{"formula": "bare AlN(10-10)", "case": "surface Al atom (bonded to 3 N, and to N of the adsorbate; level with the adsorbate-free surface's top heavy atom) beside reacted SiH3(NiPr2) (split into C6H16NSi (on Al and N) and H (on Al)), coverage 1.08 per nm²", "xc": "r²SCAN on r²SCAN+rVV10 geometries", "remark": "other products may be lower", "Bader charge on Al in the ground state [e]": 2.39, "Bader charge of Al with the core hole (hole charge included) [e]": 2.64}